Simulation summary

Formula & Symmetry & Case & experiment & Functional & Remark & Result \\
\hline
ZrTi2N3 & P-6m2 & - & - & HSE & - & DOS within ~0.4 eV of EF 0.240 states/eV per atom \\
FeNiP & P4/nmm & - & - & LDA & - & DOS within ~0.2 eV of EF 0.896 states/eV per atom; near-EF spin polarization -68.68 %; highest spin moment of any atom 1.086 Bohr magnetons \\
ZrIr2Pt & Cmmm & - & - & SCAN+rVV10 & - & atomic volume 15.1 Å3/atom \\
PbCdSe2 & R3m & keeping the HgCdSe2 lattice & - & r²SCAN & - & lowest optical phonon frequency at Γ (imaginary shown as negative) -41.24 cm-1 \\
BeCu2SnTe4 & I-4 & -1.6% axial strain in the [100] direction & - & r²SCAN & - & c-axis lattice parameter 12.01 angstrom; D_calc 5.897 g/cm3; avg. NN distance rNN 2.534 angstrom; d_min(Sn–first shell) 2.792 angstrom; distance from tin to the furthest atom in its first coordination sphere 2.792 angstrom; mean lateral strain ε_lat 0.570 % \\
CoTe5 & P2/m & at 2 GPa & - & HSE & - & atomic volume 27.0 Å3/atom \\
GaBNAs & P-6m2 & ε_biax = -3% in the (0001) plane & - & HSE06+D3 & - & calculated direct gap Eg,dir 0.595 eV; E_strain 55.32 meV per atom; direction-averaged in-plane stress σip (positive for tension) -18.98 GPa \\
Na2MgTiSe4 & I-4 & pressure: 1 GPa & - & HSE & - & calculated energy band gap 2.86 eV \\
BaPtZn2Ge & I4mm & - & - & BLYP & - & DOS within ~0.2 eV of EF 0.454 states/eV per atom \\
CaCd2Zn2Te5 & R3m & -0.75% uniaxial strain along [0001] & - & GGA-PBEsol & - & calculated energy band gap 0.69 eV \\
PtS2Cl2 & C2/m & - & - & rVV10 & without LO-TO splitting & highest Γ-point phonon frequency 414 cm-1 \\
fluorite-type PtSn2 & Fm-3m & ε_biax = +1% in the (111) plane & - & HSE & - & DOS within ~0.2 eV of EF 0.278 states/eV per atom; average vF 10.46 10⁵ m/s; E_strain 2.128 meV per atom; direction-averaged in-plane stress σip (positive for tension) 1.510 GPa \\
vanadium phosphide (VP) & P-6m2 & - & VP (P63/mmc): formation enthalpy = -255.2 kJ/mol, or -1.322 eV/atom (298 K, relative to red phosphorus) & PET-MAD-S 1.6 (machine-learned potential) & - & E_f -0.90 eV atom⁻¹ \\
Y2Se2Te & Immm & keeping the Sc2Se2Te lattice & - & r²SCAN & - & avg. NN distance rNN 2.737 angstrom; average distance from the Y site to its 6 nearest neighbors 2.808 angstrom \\
Cs3TaS2Se2 & Fmm2 & - & - & HSE & - & calculated energy band gap 3.41 eV \\
Zn5Se4Te & R3m & - & - & LDA & - & calculated direct gap Eg,dir 0.402 eV \\